[GGA-PBEsol] orthorhombic Ba2Ga3Sn (Pmm2, no. 25) (remark: without LO-TO splitting): maximum zone-center phonon frequency (no LO-TO splitting) = 224 1/cm
[evGW0@PBEsol] tetragonal Cu2AlBSe4 (I-4, no. 82), +1.5% strain applied along the [001] axis: calculated energy gap = 2.42 eV